DFT results

* tantalum diphosphide [C2/m]: r2SCAN meta-GGA average nearest-neighbor distance at the 8-coordinate Ta site 2.597 angstrom